Computed values

Crystal & Case & Theory & Remark & Result \\
\hline
Mn impurity in a Σ7 [-111](321) symmetric tilt boundary of FCC Ir & substitutional (Ir replaced), solute loading 3.62 atoms per nm² & PBEsol + Landauer transport & the same calculation in r2SCAN missed its lab check on pure metals' clean boundaries; what a magnetic solute adds depends strongly on the functional; may not be converged & specific resistance of the spin-up channel 1.58 fΩ m²; specific resistance of the spin-down channel 1.77 fΩ m² \\
amorphous Ga2O3 & O atom (neighbours Ga at 1.87 Å (which has 4 O), Ga at 1.89 Å (4 O), Ga at 1.90 Å (5 O); 2.65 Å from the defect) at an O vacancy (charge 0; the missing O was bonded to 3 Ga; nearest metals Ga at 1.5 Å, Ga at 1.6 Å, Ga at 2.5 Å, Ga at 3.3 Å and Ga at 3.3 Å) & r2SCAN ΔSCF & not checked against measurements; a learned potential made the glass & O 1s chemical shift in binding energy, referenced to the average of all O sites in the defect-free film 0.54 eV \\